| compound | case | functional | electron effective mass [m_e] |
|---|---|---|---|
| baddeleyite-type hafnium(IV) oxide | (001) plane strained biaxially by -1.2% | PBE | 1.33 |